Simulation summary

compound  case  method  remark  lg(k∞/s⁻¹) at T = 200 °C  lg(k∞/s⁻¹) at T = 300 °C  lg(k∞/s⁻¹) at T = 400 °C
gas-phase reaction SbH2(OEt) → SbH3 + MeCHO  -  transition-state theory on r²SCAN-D4//PBE0-D3(BJ)  not checked against measurements  -10.0  -5.9  -3.0
gas-phase reaction BCl2(OMe) → BHCl2 + HCHO  -  transition-state theory on ωB97M-V//PBE0-D3(BJ)  not checked against measurements  -17.9  -12.5  -8.6
gas-phase reaction Pb(NEtMe)2 → Pb(NHMe)(NEtMe) + C2H4  -  transition-state theory on ωB97M(2)//PBE0-D3(BJ)  not checked against measurements  -14.6  -9.6  -6.2
gas-phase reaction Hf(tBu)Cl3 → HfHCl3 + Me2C=CH2  -  transition-state theory on ωB97M(2)//PBE0-D3(BJ)  not checked against measurements  -1.6  1.1  3.0
gas-phase reaction W(NEtMe)6 → WH(NEtMe)5 + MeN=CHMe  -  transition-state theory on PBE0-D3(BJ)  not checked against measurements  -14.2  -9.4  -6.1
gas-phase reaction BCl2(OEt) → BHCl2 + MeCHO  -  transition-state theory on r²SCAN-D4//PBE0-D3(BJ)  not checked against measurements  -12.0  -7.6  -4.5
gas-phase reaction HfCl3(OEt) → HfHCl3 + MeCHO  -  transition-state theory on CCSD(T)//PBE0-D3(BJ)  not checked against measurements; the saddle lies below the separated products  -12.2  -7.4  -4.2
gas-phase reaction Si(NMe2)3(NEtMe) → SiH(NMe2)3 + MeN=CHMe  -  transition-state theory on ωB97M(2)//PBE0-D3(BJ)  not checked against measurements  -22.1  -15.9  -11.6
gas-phase reaction GaMe2(OtBu) → GaMe2(OH) + Me2C=CH2  -  transition-state theory on ωB97M(2)//PBE0-D3(BJ)  not checked against measurements  -14.1  -9.2  -5.8
gas-phase reaction Sn(OMe)4 → SnH(OMe)3 + HCHO  -  transition-state theory on r²SCAN-D4//PBE0-D3(BJ)  not checked against measurements  -8.3  -4.5  -1.9
gas-phase reaction SiF3(OMe) → SiHF3 + HCHO  -  transition-state theory on PBE0-D3(BJ)  not checked against measurements  -23.7  -17.3  -12.8
gas-phase reaction Nb(OiPr)5 → NbH(OiPr)4 + Me2CO  -  transition-state theory on ωB97M(2)//PBE0-D3(BJ)  not checked against measurements; the saddle lies below the separated products  -4.7  -1.6  0.6
gas-phase reaction GaMe2(OEt) → GaHMe2 + MeCHO  -  transition-state theory on ωB97M-V//PBE0-D3(BJ)  not checked against measurements; the saddle lies below the separated products  -1.6  1.0  2.9
the gas-phase reaction HfCl3(NHEt) → HfHCl3 + HN=CHMe  -  transition-state theory on PBE0-D3(BJ)  not checked against measurements; the saddle lies below the separated products  -7.0  -2.8  -0.4
the gas-phase reaction Ga(vinyl)3 → GaH(vinyl)2 + C2H2  -  transition-state theory on ωB97M(2)//PBE0-D3(BJ)  not checked against measurements  -11.1  -6.7  -3.5
gas-phase reaction Ga(iPr)Cl2 → GaHCl2 + propene  -  transition-state theory on ωB97M-V//PBE0-D3(BJ)  not checked against measurements  -9.0  -5.2  -2.4
gas-phase reaction Si(iBu)F3 → SiHF3 + Me2C=CH2  -  transition-state theory on PBE0-D3(BJ)  not checked against measurements  -20.0  -14.2  -10.2
gas-phase reaction AlH2(hmds) → AlH + SiMe3(NHSiMe3)  hmds: bis(trimethylsilyl)amido  transition-state theory on CCSD(T)//PBE0-D3(BJ)  not checked against measurements  -19.0  -13.3  -9.3
gas-phase reaction MoO2HF → MoO2 + HF  -  transition-state theory on ωB97M(2)//ωB97M-V  not checked against measurements; the saddle lies below the separated products; the program warned about an electronic state; the products need a change of spin  -17.7  -12.2  -8.3
the gas-phase reaction SiMe3(NEtMe) → SiMe3(NHMe) + C2H4  -  transition-state theory on CCSD(T)//PBE0-D3(BJ)  not checked against measurements  -17.5  -12.2  -8.4
gas-phase reaction BeEt2 → BeHEt + C2H4  -  transition-state theory on CCSD(T)//PBE0-D3(BJ)  not checked against measurements  -2.9  -0.2  1.7
gas-phase reaction B(NHtBu)3 → B(NH2)(NHtBu)2 + Me2C=CH2  -  transition-state theory on CCSD(T)//PBE0-D3(BJ)  not checked against measurements  -18.7  -13.2  -9.2
gas-phase reaction SiH3(iBu) → SiH4 + Me2C=CH2  -  transition-state theory on ωB97M(2)//PBE0-D3(BJ)  not checked against measurements  -21.5  -15.6  -11.4
the gas-phase reaction SiMe3(OtBu) → SiMe3(OH) + Me2C=CH2  -  transition-state theory on ωB97M(2)//PBE0-D3(BJ)  not checked against measurements  -12.8  -8.2  -4.8
gas-phase reaction Hf(vinyl)(NMe2)3 → HfH(NMe2)3 + C2H2  -  transition-state theory on CCSD(T)//PBE0-D3(BJ)  not checked against measurements  -9.0  -5.1  -2.3
gas-phase reaction La(NEtMe)3 → LaH(NEtMe)2 + MeN=CHMe  -  transition-state theory on ωB97M(2)//PBE0-D3(BJ)  not checked against measurements; the saddle lies below the separated products  0.8  4.2  6.1
gas-phase reaction Ge(nPr)Cl3 → GeHCl3 + propene  -  transition-state theory on ωB97M(2)//PBE0-D3(BJ)  not checked against measurements  -24.4  -17.7  -13.1
gas-phase reaction MoHCl3(thf)2 → MoCl2(thf)2 + HCl  thf: tetrahydrofuran  transition-state theory on ωB97M-V//PBE0-D3(BJ)  not checked against measurements; the products need a change of spin  -5.3  -1.9  0.4
the gas-phase reaction ZnMe(nBu) → ZnHMe + C4H8  C4H8: 1-butene  transition-state theory on ωB97M-V//PBE0-D3(BJ)  not checked against measurements  -7.7  -4.1  -1.6
gas-phase reaction HfCpEt3 → HfCpHEt2 + C2H4  -  transition-state theory on r²SCAN-D4//ωB97M-V  not checked against measurements; the saddle lies below the separated products  -0.6  1.6  3.2
gas-phase reaction Si(OEt)4 → SiH(OEt)3 + MeCHO  -  transition-state theory on CCSD(T)//PBE0-D3(BJ)  not checked against measurements  -21.3  -15.2  -10.9
gas-phase reaction Zr(NHiPr)(NMe2)3 → Zr(NH2)(NMe2)3 + propene  -  transition-state theory on ωB97M(2)//PBE0-D3(BJ)  not checked against measurements  -18.5  -13.0  -9.1